DFT results

As2Se3 (space group C2/m, monoclinic), titanium-on-arsenic substitution (3-fold site), 1 of 12 replaced / DD-RSH-CAM / total magnetization of the cell 1 μ_B / largest single-site spin moment (m_max) 0.886 μ_B
Mo3PdSe8 (space group R-3, rhombohedral) / r2SCAN / crystallographic density Dx 7.033 g/cm^3 / mean NN distance 2.563 Å / a-axis length 8.842 Å / c 10.73 Å / mean nearest-neighbour (NN) distance of palladium for a coordination number of 6 2.637 Å / mean nearest-neighbour (NN) distance of molybdenum for a coordination number of 6 2.567 Å